When the reaction [C4H9S]* + MoO2(acac)2 → acac* + [C4H9S]MoO2(acac) (MoO2(acac)2 = bis(acetylacetonato)dioxomolybdenum) at a full inhibitor layer of butanethiol (bound by BuSH → C4H9S* + ½ H2; 5.6 per nm²), less one molecule per cell, on clean (100)-oriented TiN surface (1.78 nm² surface unit cell, gas-phase pressure of 10 Pa) is calculated with transition-state theory on r2SCAN+rVV10 (remark: not checked against measurements; a higher saddle may lie on the way; a structure isn't fully relaxed; from a constrained structure, not a true saddle; the reference layer relaxed to a lower form; with estimated vibrations), the log10 of the reaction probability per collision (250 °C) is -28.2.
We ran transition-state theory on rev-vdW-DF2//r2SCAN+rVV10 on the reaction Hf(NMe2)4 → Hf(NMe2)3* + NMe2* (Hf(NMe2)4 = tetrakis(dimethylamido)hafnium) at a full inhibitor layer of pyridine (bound by pyridine → C5H4N* + H*; 2.0 per nm²) on Mo native oxide, modeled as a-MoO3 with 4.1 OH/nm² (1.46 nm² surface unit cell, gas-phase pressure of 10 Pa) (remark: not checked against measurements; a surface atom is drawn up, over an unknown barrier; from a constrained structure, not a true saddle; its electronic state is in doubt; one patch of a glass that a learned potential made; with estimated vibrations) and found that its log10 of the rate constant of the reaction from the adsorbed state in s⁻¹ (250 °C) is 8.7.
When the reaction [C12H28NSi]* + HfCl4 → Cl* + [C12H28NSi]HfCl3* at a full inhibitor layer of (dimethylamino)dimethyl(octyl)silane (bound by SiMe2(nOct)(NMe2) → SiC12H28N* + ½ H2; 1.9 per nm²) on bare ruthenium(0001) (in-plane cell area 1.57 nm²) is calculated with r2SCAN+rVV10 (remark: not checked against measurements), the reaction energy (from the separated reactants to the adsorbed products) is 0.15 eV.
When the reaction O-H* + Hf(NMe2)4 → O-Hf(NMe2)3* + HNMe2 (Hf(NMe2)4 = tetrakis(dimethylamido)hafnium) at a full inhibitor layer of phenylphosphonic acid (bound by PhPO3H2 + OH* → PC6H5O3* + H* + H2O; 3.3 per nm²), less one molecule per cell, on a-HfO2 with an OH site density of 6.7 sites/nm² (in-plane cell area 1.19 nm²) is calculated with r2SCAN+rVV10 (remark: not checked against measurements; one patch of a glass that a learned potential made), the transition-state energy (relative to the separated reactants) is -0.53 eV, the activation barrier (from the adsorbed state) is 0.51 eV, the shift of the transition-state energy by the inhibitor (inhibited less uninhibited surface, each at its best site) is 1.53 eV, the reaction energy (from the separated reactants to the adsorbed products) is -1.51 eV and the reaction energy (from the separated reactants to the separated products) is -2.50 eV.